crystal & system & theory & remark & defect level (+1/0) above EV of germanium [eV] & CTL (+1/0) depth below the Ge CBM [eV] & Et − Ev (+1/0), a-HfO2 [eV] & trap depth below the conduction band of amorphous HfO2, +1/0 transition [eV] \\
\hline
near-interface H interstitial in HfO2/Ge(001) & 0.2 Å into the amorphous HfO2 from interface 1, the upper (001) face of Ge against HfO2, bonded to 1 O at charge +1, bonded to 1 O at charge -1 & HSE & one site in one model; one charge is only metastable; includes a wider rearrangement of the stack; the H stays a proton, with its electrons on the stack's own atoms; its depth differs with its charge; this method missed its lab check & 0.81 & -0.14 & 2.70 & 2.85 \\